Calculated properties

According to DFT (LDA), ordered Sn0.5Ge0.5Se2 in P21/c, no. 14 has a volume per atom of 25 Å^3/atom.